Relaxed structures from a DFT study of Ni on B's site in BAs (F-43m)

They can include metastable forms and reference structures, such as a clean host or a free molecule. Learned potentials proposed many of the starting structures, and made any amorphous part.

A periodic cell (As128B127Ni, net moment 3 μB), relaxed in r2SCAN:
256
Lattice="-9.569 9.569 9.569 9.569 -9.569 9.569 9.569 9.569 -9.569" pbc="T T T"
As 8.285 8.286 -8.285
B 9.562 7.148 -7.147
B 7.147 9.563 -7.148
As 8.368 5.958 -5.958
As 5.957 8.369 -5.958
B 4.781 4.782 -4.782
B 9.568 4.77 -4.77
B 7.172 7.173 -4.778
B 4.769 9.569 -4.77
As 3.585 3.586 -3.585
As 8.371 3.58 -3.58
As 13.151 3.591 -3.591
As 5.976 5.978 -3.583
As 10.762 5.98 -3.586
As 3.579 8.372 -3.58
As 8.371 8.372 -3.586
As 5.979 10.763 -3.587
As 3.59 13.152 -3.591
B 4.784 2.391 -2.39
B 9.568 2.388 -2.387
B 14.346 2.396 -2.395
B 2.39 4.785 -2.39
B 7.176 4.783 -2.389
B 11.958 4.786 -2.391
B 4.782 7.177 -2.389
B 9.567 7.177 -2.391
B 2.387 9.569 -2.387
B 7.176 9.568 -2.391
B 4.785 11.959 -2.391
B 2.394 14.347 -2.395
As 3.589 1.194 -1.194
As 8.372 1.194 -1.194
As 13.155 1.197 -1.196
As 1.193 3.59 -1.194
As 5.981 3.589 -1.194
As 10.763 3.588 -1.195
As 3.588 5.982 -1.194
As 8.372 5.981 -1.195
As 1.193 8.373 -1.194
As 5.98 8.373 -1.195
As 3.587 10.764 -1.195
As 1.196 13.156 -1.196
Ni -0.001 0 0
B 4.786 0 0
B 9.568 0 0
B 14.35 0 0
B 2.42 2.421 0.006
B 7.176 2.392 0.001
B 11.959 2.392 0
B -0.001 4.787 0
B 4.797 4.798 0.001
B 9.568 4.784 0
B 2.391 7.177 0.001
B 7.18 7.181 0
B -0.001 9.569 0
B 4.783 9.569 0
B 2.391 11.961 0
B -0.001 14.351 0
As 3.589 -1.194 1.195
As 8.372 -1.194 1.195
As 13.155 -1.197 1.197
As 5.981 1.197 1.197
As 10.764 1.194 1.195
As 15.547 1.194 1.195
As -1.196 3.59 1.195
As 3.61 3.611 1.2
As 8.372 3.588 1.196
As 13.155 3.589 1.195
As 1.196 5.982 1.197
As 5.987 5.988 1.197
As 10.763 5.981 1.196
As -1.195 8.373 1.195
As 3.587 8.374 1.196
As 8.373 8.375 1.197
As 1.193 10.765 1.195
As 5.98 10.765 1.196
As -1.198 13.156 1.197
As 3.588 13.156 1.195
As 1.193 15.548 1.195
As 1.282 1.283 1.284
B 4.784 -2.391 2.391
B 9.568 -2.388 2.388
B 14.346 -2.396 2.396
B 2.42 0.005 2.421
B 7.176 0.001 2.393
B 11.959 -0.001 2.393
B 0.004 2.421 2.421
B 4.789 2.396 2.396
B 9.568 2.388 2.388
B 14.351 2.391 2.391
B -2.392 4.785 2.391
B 2.394 4.791 2.396
B 7.178 4.786 2.392
B 11.959 4.783 2.39
B -0.001 7.177 2.393
B 4.785 7.179 2.392
B 9.568 7.177 2.392
B -2.389 9.569 2.388
B 2.387 9.569 2.388
B 7.176 9.57 2.392
B -0.002 11.96 2.393
B 4.782 11.961 2.39
B -2.397 14.347 2.396
B 2.39 14.353 2.391
As 3.585 -3.586 3.586
As 8.371 -3.581 3.581
As 13.151 -3.591 3.592
As 1.193 -1.194 3.59
As 5.981 -1.195 3.59
As 10.763 -1.196 3.588
As -1.195 1.194 3.59
As 3.61 1.2 3.611
As 8.372 1.196 3.588
As 13.155 1.195 3.59
As -3.587 3.586 3.586
As 1.199 3.611 3.611
As 5.984 3.591 3.592
As 10.765 3.58 3.581
As -1.196 5.982 3.59
As 3.59 5.985 3.592
As 8.373 5.98 3.587
As -3.582 8.372 3.581
As 1.194 8.374 3.588
As 5.979 8.374 3.587
As -1.197 10.764 3.588
As 3.579 10.766 3.581
As -3.593 13.152 3.592
As 1.193 13.156 3.59
B 4.781 -4.782 4.783
B 9.567 -4.771 4.771
B 2.39 -2.391 4.786
B 7.176 -2.39 4.783
B 11.958 -2.392 4.787
B -0.001 0 4.787
B 4.797 0 4.799
B 9.568 0 4.785
B -2.392 2.391 4.786
B 2.394 2.395 4.791
B 7.178 2.392 4.787
B 11.959 2.39 4.783
B -4.784 4.782 4.783
B -0.001 4.798 4.799
B 4.785 4.786 4.787
B 9.568 4.771 4.771
B -2.391 7.177 4.783
B 2.39 7.179 4.787
B 7.177 7.178 4.784
B -4.772 9.569 4.771
B -0.001 9.569 4.785
B 4.769 9.569 4.771
B -2.393 11.959 4.787
B 2.389 11.961 4.783
As 8.368 -5.958 5.959
As 5.976 -3.583 5.978
As 10.762 -3.587 5.98
As 3.588 -1.195 5.982
As 8.372 -1.195 5.981
As 1.196 1.197 5.983
As 5.987 1.197 5.989
As 10.763 1.195 5.981
As -1.196 3.589 5.982
As 3.59 3.591 5.986
As 8.373 3.587 5.98
As -3.585 5.978 5.978
As 1.196 5.988 5.989
As 5.982 5.983 5.984
As 10.768 5.958 5.959
As -5.959 8.369 5.959
As -1.197 8.373 5.981
As 3.586 8.374 5.98
As 8.373 8.375 5.98
As -3.588 10.764 5.98
As 1.194 10.765 5.981
As 5.957 10.769 5.959
B 9.562 -7.148 7.148
B 9.573 7.148 7.148
B -7.149 9.563 7.148
B 7.147 9.574 7.148
B 7.172 -4.778 7.174
B 4.782 -2.39 7.178
B 9.567 -2.392 7.177
B 2.391 0.001 7.178
B 7.18 0 7.182
B -0.001 2.392 7.178
B 4.785 2.392 7.18
B 9.568 2.392 7.177
B -2.391 4.783 7.178
B 2.39 4.786 7.18
B 7.177 4.784 7.179
B -4.78 7.173 7.174
B -0.001 7.181 7.182
B 4.783 7.178 7.179
B -2.393 9.568 7.177
B 2.39 9.57 7.177
As 8.285 -8.286 8.286
As -8.287 8.286 8.286
As 5.957 -5.958 8.37
As 3.579 -3.581 8.373
As 8.371 -3.587 8.373
As 1.193 -1.194 8.373
As 5.98 -1.195 8.374
As -1.195 1.194 8.373
As 3.587 1.196 8.374
As 8.373 1.196 8.375
As -3.582 3.58 8.373
As 1.194 3.588 8.374
As 5.979 3.587 8.375
As -5.959 5.958 8.37
As -1.197 5.981 8.374
As 3.586 5.98 8.375
As 8.373 5.979 8.375
As -3.588 8.372 8.373
As 1.195 8.375 8.375
As 5.978 8.375 8.375
B 7.147 -7.148 9.564
B 4.769 -4.771 9.569
B 2.387 -2.388 9.57
B 7.176 -2.392 9.569
B -0.001 0 9.569
B 4.783 0 9.569
B -2.389 2.388 9.569
B 2.387 2.388 9.569
B 7.176 2.392 9.57
B -4.772 4.77 9.569
B -0.001 4.784 9.569
B 4.769 4.77 9.57
B -7.149 7.148 9.564
B 7.147 7.148 9.575
B -2.393 7.177 9.569
B 2.39 7.177 9.57
As 5.979 -3.587 10.764
As 3.587 -1.196 10.765
As 1.193 1.194 10.766
As 5.98 1.195 10.765
As -1.197 3.588 10.765
As 3.579 3.58 10.766
As -3.588 5.98 10.764
As 1.194 5.981 10.765
As 5.957 5.958 10.769
B 4.785 -2.392 11.959
B 2.391 -0.001 11.961
B -0.002 2.392 11.961
B 4.782 2.39 11.961
B -2.393 4.786 11.959
B 2.389 4.783 11.961
As 3.59 -3.591 13.153
As 1.196 -1.197 13.156
As -1.198 1.197 13.156
As 3.588 1.195 13.156
As -3.593 3.591 13.153
As 1.193 3.589 13.156
B 2.394 -2.396 14.348
B -2.397 2.396 14.348
B -0.001 0 14.351
B 2.39 2.391 14.353
As 1.193 1.194 15.549

A periodic cell (As128B127Ni, charge -1, net moment 2 μB), relaxed in r2SCAN:
256
Lattice="-9.569 9.569 9.569 9.569 -9.569 9.569 9.569 9.569 -9.569" pbc="T T T"
Ni 9.567 9.568 -9.436
B 4.78 4.781 -4.781
B 7.17 7.171 -4.78
As 3.585 3.586 -3.584
As 8.372 3.578 -3.579
As 13.153 3.591 -3.59
As 5.977 5.978 -3.584
As 10.762 5.982 -3.594
As 3.577 8.373 -3.579
As 8.372 8.373 -3.594
As 5.981 10.763 -3.594
As 3.59 13.154 -3.59
B 4.787 2.392 -2.389
B 9.567 2.387 -2.386
B 14.349 2.395 -2.394
B 2.391 4.788 -2.389
B 7.178 4.783 -2.39
B 11.957 4.789 -2.395
B 4.782 7.179 -2.39
B 9.568 7.178 -2.396
B 2.386 9.568 -2.386
B 7.177 9.569 -2.396
B 4.787 11.959 -2.395
B 2.394 14.35 -2.394
As 3.591 1.203 -1.193
As 8.372 1.194 -1.193
As 13.156 1.196 -1.196
As 1.202 3.592 -1.193
As 5.985 3.594 -1.193
As 10.764 3.589 -1.197
As 3.592 5.986 -1.193
As 8.375 5.984 -1.197
As 1.193 8.373 -1.193
As 5.983 8.376 -1.197
As 3.588 10.765 -1.197
As 1.195 13.157 -1.196
B 4.786 0.003 -0.001
B 9.568 0 0.002
B 7.178 2.394 0.002
B 11.96 2.393 -0.001
B 2.465 2.466 0.012
B 0.002 4.787 -0.001
B 4.817 4.818 0.004
B 9.569 4.786 0
B 2.393 7.179 0.002
B 7.188 7.189 0.001
B -0.001 9.569 0.002
B 4.785 9.57 0
B 2.392 11.961 -0.001
As 3.584 -1.189 1.192
As 8.371 -1.195 1.195
As 13.154 -1.199 1.198
As 5.982 1.199 1.198
As 10.764 1.195 1.195
As 15.551 1.189 1.192
As 1.334 1.335 1.249
As -1.191 3.585 1.192
As 3.637 3.638 1.197
As 8.374 3.59 1.196
As 13.156 3.589 1.195
As 1.198 5.983 1.198
As 6 6.001 1.197
As 10.764 5.982 1.197
As -1.196 8.372 1.195
As 3.589 8.375 1.197
As 8.377 8.378 1.197
As 1.194 10.765 1.195
As 5.981 10.765 1.197
As 3.588 13.157 1.195
As 1.188 15.553 1.192
B 4.782 -2.387 2.387
B 9.566 -2.389 2.389
B 2.426 0.028 2.41
B 7.177 0.001 2.392
B 11.959 -0.001 2.392
B 16.709 -0.028 2.411
B 0.027 2.427 2.41
B 4.796 2.403 2.397
B 9.569 2.389 2.389
B 14.354 2.387 2.387
B -2.388 4.783 2.387
B 2.402 4.797 2.397
B 7.183 4.791 2.394
B 11.961 4.783 2.391
B 0 7.178 2.392
B 4.79 7.184 2.394
B 9.57 7.178 2.394
B -2.391 9.568 2.389
B 2.388 9.57 2.389
B 7.177 9.571 2.394
B -0.002 11.96 2.392
B 4.782 11.962 2.391
B 2.386 14.355 2.387
B -0.029 16.71 2.411
As 8.371 -3.583 3.583
As 13.147 -3.594 3.593
As 1.185 -1.187 3.565
As 5.98 -1.194 3.589
As 10.763 -1.196 3.588
As 15.522 -1.201 3.61
As -1.188 1.187 3.565
As 3.614 1.201 3.61
As 8.373 1.196 3.588
As 13.156 1.194 3.589
As 1.199 3.615 3.61
As 5.988 3.594 3.593
As 10.764 3.583 3.583
As -1.195 5.981 3.589
As 3.593 5.99 3.593
As 8.376 5.982 3.591
As -3.584 8.372 3.583
As 1.195 8.374 3.588
As 5.981 8.377 3.591
As -1.197 10.764 3.588
As 3.581 10.765 3.583
As 1.193 13.157 3.589
As -1.202 15.523 3.61
B 4.78 -4.781 4.781
B 9.564 -4.774 4.776
B 2.383 -2.384 4.771
B 7.175 -2.39 4.783
B 11.955 -2.392 4.788
B -0.001 0 4.775
B 4.801 0.005 4.799
B 9.568 0 4.785
B 14.335 -0.005 4.799
B -2.385 2.384 4.771
B 2.397 2.398 4.788
B 7.181 2.392 4.788
B 11.96 2.39 4.783
B -4.782 4.781 4.781
B 0.004 4.802 4.799
B 4.787 4.788 4.788
B 9.572 4.774 4.776
B -2.391 7.176 4.783
B 2.391 7.182 4.788
B 7.18 7.181 4.789
B -4.775 9.565 4.776
B -0.001 9.569 4.785
B 4.773 9.573 4.776
B -2.394 11.956 4.788
B 2.389 11.962 4.783
B -0.006 14.336 4.799
As 8.374 -5.965 5.97
As 5.977 -3.586 5.979
As 10.762 -3.587 5.981
As 3.585 -1.194 5.975
As 8.372 -1.196 5.982
As 1.195 1.196 5.975
As 5.989 1.196 5.99
As 10.764 1.196 5.982
As -1.195 3.587 5.975
As 3.59 3.591 5.985
As 8.374 3.587 5.981
As -3.587 5.978 5.979
As 1.195 5.99 5.99
As 5.982 5.983 5.985
As 10.762 5.965 5.97
As -5.966 8.375 5.97
As -1.197 8.373 5.982
As 3.586 8.375 5.981
As 8.373 8.374 5.989
As -3.588 10.763 5.981
As 1.195 10.765 5.982
As 5.964 10.763 5.97
B 9.558 -7.158 7.164
B 7.173 -4.781 7.175
B 4.779 -2.39 7.174
B 9.567 -2.392 7.178
B 2.389 0 7.173
B 7.181 0 7.183
B -0.001 2.391 7.173
B 4.784 2.39 7.179
B 9.569 2.392 7.178
B -2.391 4.78 7.174
B 2.389 4.785 7.179
B 7.176 4.781 7.18
B -4.782 7.174 7.175
B -0.001 7.182 7.183
B 4.78 7.177 7.18
B 9.578 7.158 7.165
B -7.159 9.559 7.164
B -2.393 9.568 7.178
B 2.39 9.57 7.178
B 7.157 9.579 7.165
As 5.966 -5.967 8.374
As 3.581 -3.582 8.372
As 8.372 -3.588 8.373
As 1.193 -1.194 8.37
As 5.978 -1.196 8.372
As -1.196 1.194 8.37
As 3.584 1.193 8.372
As 8.374 1.196 8.376
As -3.583 3.582 8.372
As 1.192 3.585 8.372
As 5.974 3.583 8.376
As -5.968 5.967 8.374
As -1.197 5.98 8.372
As 3.582 5.975 8.376
As 8.365 5.977 8.377
As -3.59 8.373 8.373
As 1.195 8.375 8.376
As 5.976 8.366 8.377
B 7.161 -7.162 9.556
B 4.773 -4.774 9.566
B 2.387 -2.388 9.568
B 7.175 -2.392 9.568
B -0.001 0 9.568
B 4.781 -0.001 9.569
B -2.389 2.388 9.568
B 2.379 2.38 9.57
B 7.174 2.39 9.571
B -4.775 4.774 9.566
B -0.003 4.783 9.569
B 4.749 4.751 9.573
B 9.564 4.782 9.569
B 7.101 7.102 9.581
B -7.164 7.162 9.556
B -2.393 7.176 9.568
B 2.389 7.175 9.571
B 4.781 9.566 9.569
As 5.979 -3.589 10.764
As 3.586 -1.197 10.766
As 1.189 1.19 10.766
As 5.978 1.194 10.765
As -1.198 3.587 10.766
As 3.567 3.568 10.766
As 8.369 3.586 10.766
As 5.929 5.931 10.766
As -3.59 5.98 10.764
As 1.193 5.979 10.765
As 8.232 8.233 10.819
B 4.785 -2.393 11.96
B 2.389 -0.003 11.963
B -0.004 2.39 11.963
B 4.777 2.385 11.963
B -2.394 4.786 11.96
B 2.384 4.778 11.963
B 7.165 4.772 11.966
B 4.771 7.166 11.966
As 5.984 -5.985 13.151
As 3.589 -3.59 13.157
As 1.195 -1.196 13.162
As -1.198 1.196 13.162
As 3.586 1.192 13.16
As -3.591 3.59 13.157
As 1.191 3.587 13.16
As 5.974 3.579 13.162
As -5.986 5.985 13.151
B 2.394 -2.395 14.355
B -0.001 0 14.359
B -2.396 2.395 14.355
B 2.387 2.388 14.358
As 1.194 1.195 15.558
As 1.238 -1.239 17.891
As -1.24 1.239 17.891

A periodic cell (As128B127Ni, charge -2, net moment 1 μB), relaxed in r2SCAN:
256
Lattice="-9.569 9.569 9.569 9.569 -9.569 9.569 9.569 9.569 -9.569" pbc="T T T"
As 8.307 8.308 -8.258
B 9.538 7.138 -7.131
B 7.137 9.539 -7.131
As 10.757 8.372 -5.989
As 8.37 10.758 -5.989
As 8.372 5.949 -5.946
As 5.948 8.373 -5.946
B 4.778 4.779 -4.778
B 9.56 4.76 -4.759
B 7.167 7.168 -4.775
B 11.953 7.183 -4.787
B 4.759 9.561 -4.759
B 9.566 9.567 -4.786
B 7.182 11.954 -4.787
As 3.582 3.583 -3.583
As 8.372 3.573 -3.572
As 13.151 3.592 -3.591
As 5.975 5.976 -3.58
As 10.76 5.979 -3.588
As 3.572 8.373 -3.572
As 8.37 8.371 -3.59
As 5.978 10.761 -3.588
As 3.591 13.152 -3.591
B 4.78 2.385 -2.386
B 9.566 2.383 -2.382
B 14.346 2.401 -2.397
B 2.384 4.782 -2.386
B 7.174 4.779 -2.385
B 11.955 4.789 -2.392
B 4.778 7.175 -2.385
B 9.565 7.177 -2.392
B 2.382 9.568 -2.382
B 7.176 9.566 -2.392
B 4.788 11.956 -2.392
B 2.4 14.347 -2.397
As 8.371 1.192 -1.191
As 13.161 1.197 -1.196
As 5.977 3.587 -1.192
As 10.764 3.587 -1.194
As 3.585 5.979 -1.192
As 8.371 5.981 -1.194
As 1.191 8.372 -1.191
As 5.979 8.372 -1.194
As 3.586 10.765 -1.194
As 1.196 13.162 -1.196
B 9.568 -0.001 0
B 14.358 0.002 0.003
B 2.397 2.398 0.017
B 7.174 2.391 0.003
B 11.962 2.392 -0.001
B 4.792 4.793 0.007
B 9.568 4.784 0.002
B 2.39 7.176 0.003
B 7.179 7.18 0.003
B 4.783 9.569 0.002
B 9.567 9.568 0.001
B 2.39 11.963 -0.001
B 0.001 14.359 0.003
As 8.371 -1.192 1.192
As 13.161 -1.196 1.198
As 1.211 1.212 1.213
As 5.975 1.196 1.196
As 10.765 1.193 1.194
As 15.564 1.192 1.193
As 3.595 3.596 1.191
As 8.371 3.588 1.198
As 13.158 3.589 1.194
As 1.195 5.977 1.196
As 5.985 5.986 1.198
As 10.763 5.982 1.197
As -1.193 8.372 1.192
As 3.587 8.373 1.198
As 8.373 8.374 1.199
As 1.192 10.767 1.194
As 5.981 10.764 1.197
As -1.197 13.162 1.198
As 3.588 13.159 1.194
As 1.191 15.565 1.193
B 4.78 -2.386 2.386
B 9.566 -2.383 2.384
B 14.346 -2.398 2.402
B 2.397 0.017 2.399
B 7.174 0.003 2.392
B 11.962 -0.001 2.392
B 0.016 2.398 2.399
B 4.783 2.395 2.395
B 9.57 2.386 2.387
B 14.359 2.384 2.385
B -2.387 4.782 2.386
B 2.394 4.784 2.395
B 7.178 4.788 2.396
B 11.962 4.781 2.389
B 0.002 7.176 2.392
B 4.787 7.179 2.396
B 9.569 7.178 2.395
B -2.384 9.568 2.384
B 2.385 9.571 2.387
B 7.176 9.57 2.395
B -0.002 11.963 2.392
B 4.78 11.963 2.389
B -2.399 14.347 2.402
B 2.383 14.36 2.385
As 3.582 -3.583 3.584
As 8.372 -3.573 3.574
As 13.151 -3.592 3.593
As 5.977 -1.193 3.587
As 10.764 -1.195 3.588
As 3.595 1.191 3.597
As 8.371 1.197 3.588
As 13.158 1.193 3.59
As -3.584 3.583 3.584
As 1.19 3.596 3.597
As 5.98 3.59 3.591
As 10.764 3.579 3.58
As -1.194 5.978 3.587
As 3.589 5.981 3.591
As 8.374 5.982 3.593
As -3.574 8.373 3.574
As 1.196 8.373 3.588
As 5.981 8.375 3.593
As -1.196 10.765 3.588
As 3.578 10.765 3.58
As -3.593 13.152 3.593
As 1.192 13.159 3.59
B 4.778 -4.779 4.78
B 9.56 -4.76 4.761
B 7.174 -2.386 4.78
B 11.955 -2.393 4.79
B 4.792 0.007 4.793
B 9.568 0.001 4.785
B 2.394 2.395 4.784
B 7.178 2.395 4.788
B 11.962 2.388 4.781
B -4.78 4.779 4.78
B 0.005 4.793 4.793
B 4.789 4.79 4.79
B 9.576 4.77 4.77
B -2.387 7.175 4.78
B 2.394 7.179 4.788
B 7.186 7.188 4.796
B -4.761 9.561 4.761
B 0 9.569 4.785
B 4.769 9.577 4.77
B -2.394 11.956 4.79
B 2.387 11.963 4.781
As 8.372 -5.947 5.949
As -5.948 8.373 5.949
As 5.975 -3.581 5.977
As 10.76 -3.588 5.98
As 3.585 -1.193 5.979
As 8.371 -1.195 5.981
As 1.195 1.196 5.977
As 5.985 1.197 5.986
As 10.763 1.197 5.983
As -1.194 3.587 5.979
As 3.589 3.59 5.982
As 8.374 3.593 5.983
As -3.582 5.976 5.977
As 1.196 5.986 5.986
As 5.987 5.988 5.989
As 10.766 5.963 5.963
As -1.196 8.372 5.981
As 3.592 8.375 5.983
As 8.383 8.384 6.002
As -3.589 10.761 5.98
As 1.196 10.764 5.983
As 5.962 10.768 5.963
B 9.538 -7.131 7.138
B -7.132 9.539 7.138
B 7.167 -4.775 7.169
B 4.778 -2.386 7.175
B 9.565 -2.392 7.178
B 2.39 0.003 7.176
B 7.179 0.003 7.181
B 0.002 2.391 7.176
B 4.787 2.395 7.18
B 9.569 2.395 7.178
B -2.387 4.779 7.175
B 2.394 4.788 7.18
B 7.186 4.796 7.188
B -4.776 7.168 7.169
B 0.002 7.18 7.181
B 4.794 7.188 7.188
B 9.605 7.161 7.161
B -2.393 9.566 7.178
B 2.394 9.57 7.178
B 7.159 9.606 7.161
As 8.307 -8.258 8.308
As -8.259 8.308 8.308
As 10.757 -5.989 8.372
As 5.948 -5.947 8.374
As 3.572 -3.573 8.373
As 8.37 -3.59 8.371
As 1.191 -1.192 8.373
As 5.979 -1.195 8.373
As -1.193 1.192 8.373
As 3.587 1.197 8.373
As 8.373 1.198 8.375
As -3.574 3.573 8.373
As 1.196 3.588 8.373
As 5.981 3.593 8.376
As -5.948 5.949 8.374
As -1.196 5.981 8.373
As 3.592 5.982 8.376
As 8.383 6.001 8.384
As -3.591 8.371 8.371
As 1.197 8.374 8.375
As 6 8.384 8.384
As -5.99 10.758 8.372
B 7.137 -7.131 9.54
B -7.132 7.138 9.54
Ni 9.502 9.503 9.504
B 4.759 -4.76 9.562
B 9.566 -4.787 9.568
B 2.382 -2.383 9.568
B 7.176 -2.392 9.567
B 4.783 0.001 9.569
B 9.567 0.001 9.569
B -2.384 2.383 9.568
B 2.385 2.386 9.571
B 7.176 2.395 9.571
B -4.761 4.76 9.562
B 0 4.784 9.569
B 4.769 4.77 9.578
B -2.393 7.177 9.567
B 2.394 7.178 9.571
B 7.159 7.161 9.607
B -4.788 9.567 9.568
As 8.37 -5.989 10.758
As 5.978 -3.588 10.761
As 3.586 -1.195 10.766
As 1.192 1.193 10.767
As 5.981 1.197 10.765
As -1.196 3.587 10.766
As 3.578 3.579 10.766
As -3.589 5.979 10.761
As 1.196 5.982 10.765
As 5.962 5.963 10.768
As -5.99 8.372 10.758
B 4.788 -2.393 11.957
B 2.39 -0.001 11.963
B -0.003 2.392 11.963
B 4.78 2.388 11.963
B -2.394 4.789 11.957
B 2.387 4.781 11.963
As 3.591 -3.592 13.152
As 1.196 -1.196 13.162
As -1.197 1.197 13.162
As 3.588 1.193 13.159
As -3.593 3.592 13.152
As 1.192 3.589 13.159
B 2.4 -2.398 14.348
B -2.399 2.401 14.348
B 0.001 0.002 14.36
B 2.383 2.384 14.36
As 1.191 1.192 15.566
